Simulation summary

We ran vdW-DF2 on the (110) surface of Co2PtNiAl2 in P4mm (5.9 Å film) (remark: doubtful: it includes the strain energy of another functional's geometry) and found that its surface energy per unit area is 1.42 J m-2.
We ran PBEsol on the (11-20) surface plane of rhombohedral TiTa$_2$NbMo$_4$ in R-3m, No. 166 (11.3 Å film) and found that its surface energy per unit area is 2.77 J m-2.
We ran PET-OMat-S (machine-learned potential) on the (1 0 0) surface plane of orthorhombic Rb$_2$NiS$_2$ in Immm, No. 71 (10.3 Å film) and found that its surface energy per unit area is 0.56 J m-2.
When the (010) surface of Rh2AgZn3 in Cmmm (6.3 Å film) is calculated with rev-vdW-DF2 (remark: doubtful: it includes the strain energy of another functional's geometry), the surface energy per unit area is 1.74 J m-2.
We ran r²SCAN on the (10-10) surface plane of hexagonal Mg$_3$Pd$_2$Ag$_3$ in P-62m, No. 189 (12.6 Å film) and found that its surface energy per unit area is 1.26 J m-2.
We ran LDA on the (010) surface of Ba2CN2Br2 in C2/m (11.5 Å film) (remark: doubtful: it includes the strain energy of another functional's geometry) and found that its surface energy per unit area is 0.41 J m-2.
We ran HSE06 on the (010) surface of TiCoSn in Pnma (8.1 Å film) (remark: doubtful: it includes the strain energy of another functional's geometry) and found that its surface energy per unit area is 1.85 J m-2.
When the (1 1 0) surface plane of tetragonal ZrCd in P4/nmm, No. 129 (6.5 Å film) is calculated with r²SCAN, the surface energy per unit area is 1.46 J m-2.
We ran HSE06 on the (100) surface of CaGe3 in I4/mmm (7.6 Å film) (remark: doubtful: it includes the strain energy of another functional's geometry) and found that its surface energy per unit area is 0.44 J m-2.
When the (11-20) surface of MoNiCu in P-6m2 (8.2 Å film) is calculated with r²SCAN, the surface energy per unit area is 2.68 J m-2.
When the (0 0 1) surface plane of monoclinic CrPd$_3$Au in C2/c, No. 15 (9.0 Å film) is calculated with MACE-MPA-0 (machine-learned potential) (remark: not the ground state), the surface energy per unit area is 1.23 J m-2.
We ran HSEsol on the (11-20) surface plane of trigonal InAl$_3$N$_2$P$_2$ in P3m1, No. 156 (7.0 Å film) (remark: doubtful: it includes the strain energy of another functional's geometry) and found that its surface energy per unit area is 0.19 J m-2.
We ran SevenNet-l3i5 (machine-learned potential) on the (11-20) surface plane of rhombohedral CoCuSn$_4$ in R-3m, No. 166 (4.4 Å film) and found that its surface energy per unit area is 0.56 J m-2.
When the (1 1 0) surface plane of cubic MgZrPdCu in F-43m, No. 216 (13.6 Å film) is calculated with PBEsol, the surface energy per unit area is 1.52 J m-2.
We ran HSE03 on the (0 1 0) surface plane of monoclinic ordered Sc$_2$S$_{0.5}$Te$_{2.5}$ in C2/m, No. 12 (7.8 Å film) (remark: doubtful: it includes the strain energy of another functional's geometry) and found that its surface energy per unit area is 0.49 J m-2.
We ran r2SCAN+SOC on the (0 0 1) surface plane of tetragonal HfTiGe in I4/mmm, No. 139 (7.4 Å film) and found that its surface energy per unit area is 1.89 J m-2.
When the (0 0 1) surface plane of monoclinic Sr$_2$Pd$_2$In$_3$ in C2/m, No. 12 (7.0 Å film) is calculated with rMS-RPBEl (remark: doubtful: it includes the strain energy of another functional's geometry), the surface energy per unit area is 0.84 J m-2.
When the (1 0 0) surface plane of tetragonal MgMnP in P4/nmm, No. 129 (5.6 Å film) is calculated with PBEsol, the surface energy per unit area is 1.52 J m-2.
We ran r2SCAN+D3(BJ)-ATM on the (0 0 1) surface plane of orthorhombic Sr$_3$AgIn in Cmcm, No. 63 (8.5 Å film) and found that its surface energy per unit area is 0.60 J m-2.
When the (10-11) surface plane of rhombohedral Sr$_4$Pt$_2$Au in R-3m, No. 166 (8.8 Å film) is calculated with HSE06 (remark: doubtful: it includes the strain energy of another functional's geometry), the surface energy per unit area is 0.47 J m-2.
We ran r²SCAN on the (11-20) surface plane of rhombohedral ordered Ga$_{0.8}$Al$_{0.2}$P in R3m, No. 160 (5.8 Å film) and found that its surface energy per unit area is 1.00 J m-2.
We ran rev-vdW-DF2 on the (1 0 1) surface plane of tetragonal LaRhSb$_2$ in P4/nmm, No. 129 (12.0 Å film) (remark: doubtful: it includes the strain energy of another functional's geometry) and found that its surface energy per unit area is 0.84 J m-2.
When the (1 0 0) surface plane of perovskite rubidium copper trifluoride in I4/mcm, No. 140 (5.9 Å film) is calculated with HISS (remark: doubtful: it includes the strain energy of another functional's geometry), the surface energy per unit area is 0.25 J m-2.
When the (0 0 1) surface plane of orthorhombic thallium triiodide in Pnma, No. 62 (14.4 Å film) is calculated with r²SCAN, the surface energy per unit area is 0.08 J m-2.